Computed values

Calculations on an O atom (bonded to 3 Ga; 3.37 Å from the defect) at interstitial H (charge +1; as a hydroxyl; nearest metals Ga at 2.3 Å, Zn at 2.5 Å, Ga at 2.7 Å, In at 2.7 Å and Ga at 3.0 Å) in amorphous indium gallium zinc oxide with an atomic ratio of In:Ga:Zn = 3:2:1 with r2SCAN (remark: such values missed their lab check; a learned potential made the glass) yield a quadrupole coupling C_Q of ¹⁷O of 5.79 MHz and a field-gradient asymmetry η of 0.44.
With LAK on r2SCAN geometries, we obtain for an O atom (bonded to 1 In and 2 Ga; 2.59 Å from the defect) at interstitial H (charge -1; as H on metal; nearest metals In at 1.8 Å, In at 2.3 Å, Ga at 2.5 Å, In at 3.2 Å and Ga at 3.5 Å) in a-In-Ga-O (cation ratio In:Ga = 2:1) (remark: such values missed their lab check; a learned potential made the glass; usually not the lowest form at this charge) a quadrupole coupling C_Q of ¹⁷O of 5.10 MHz.
Calculations on an O atom (bonded to 1 In, 1 Ga and 2 Zn; 3.03 Å from the defect) at an O vacancy holding two H (charge +2; as one H on metal and a hydroxyl; the missing O was bonded to 2 In and 2 Zn; nearest metals In at 2.1 Å, In at 2.2 Å, Zn at 2.6 Å, Zn at 3.1 Å and Zn at 3.2 Å) in amorphous indium gallium zinc oxide with an atomic ratio of In:Ga:Zn = 2:1:3 with LAK on r2SCAN geometries (remark: such values missed their lab check; a learned potential made the glass) yield a quadrupole coupling C_Q of ¹⁷O of 2.04 MHz.
With HSE06 on r2SCAN geometries, we obtain for an O atom (bonded to 3 Ga; 2.93 Å from the defect) at an O vacancy holding two H (charge +2; as one H on metal and a hydroxyl; the missing O was bonded to 1 In and 2 Ga; nearest metals Ga at 1.8 Å, Ga at 1.9 Å, In at 2.5 Å, Ga at 3.2 Å and Ga at 3.6 Å) in a-In-Ga-O (cation ratio In:Ga = 1:5) (remark: such values missed their lab check; a learned potential made the glass) a quadrupole coupling C_Q of ¹⁷O of 6.05 MHz.
Calculations on an O atom (bonded to 2 Ga and 1 Zn; 3.44 Å from the defect) at interstitial H (charge +1; as a hydroxyl; nearest metals Ga at 2.3 Å, Zn at 2.3 Å, Ga at 2.4 Å, Ga at 2.5 Å and In at 2.8 Å) in amorphous indium gallium zinc oxide with an atomic ratio of In:Ga:Zn = 1:4:1 with r2SCAN (remark: such values missed their lab check; a learned potential made the glass) yield a quadrupole coupling C_Q of ¹⁷O of 6.23 MHz and a field-gradient asymmetry η of 0.36.
Calculations on an O atom (bonded to 2 Ga and 1 Zn; 2.82 Å from the defect) at an O vacancy holding one H (charge +1; as H on metal; the missing O was bonded to 3 Ga; nearest metals Ga at 1.8 Å, Ga at 1.9 Å, Ga at 2.5 Å, Zn at 3.4 Å and Zn at 3.6 Å) in a-Ga-Zn-O (cation ratio Ga:Zn = 1:2) with r2SCAN (remark: such values missed their lab check; a learned potential made the glass; includes a lasting rearrangement of the glass) yield a quadrupole coupling C_Q of ¹⁷O of 6.17 MHz and a field-gradient asymmetry η of 0.53.
With LAK on r2SCAN geometries, we obtain for an O atom (bonded to 1 In, 1 Ga and 1 Zn; 3.43 Å from the defect) at an O vacancy with one H 2.0 Å away (charge -1; as H on metal; the missing O was bonded to 1 In and 2 Ga; the metals nearest to the vacant site are In at 1.5 Å, Ga at 2.0 Å, Ga at 2.6 Å, Zn at 3.3 Å and Ga at 3.4 Å) in amorphous In-Ga-Zn oxide (In:Ga:Zn = 2:3:1) (remark: such values missed their lab check; a learned potential made the glass; it may ionize in a larger cell; metals trap two of the electrons, and in HSE06 such forms are almost never as stable as charge +1) a quadrupole coupling C_Q of ¹⁷O of 4.95 MHz.
Calculations on an O atom (bonded to 2 Ga and 1 Zn; 3.20 Å from the defect) at an O vacancy with one H 2.2 Å away (charge -1; as H on metal; the missing O was bonded to 1 Ga and 2 Zn; the metals nearest to the vacant site are Zn at 1.6 Å, Ga at 1.7 Å, Zn at 1.7 Å, Zn at 2.7 Å and Zn at 3.3 Å) in non-crystalline InGaZnO4 with HSE06 on r2SCAN geometries (remark: such values missed their lab check; a learned potential made the glass; it may ionize in a larger cell; metals trap two of the electrons, and in HSE06 such forms are almost never as stable as charge +1) yield a quadrupole coupling C_Q of ¹⁷O of 5.23 MHz.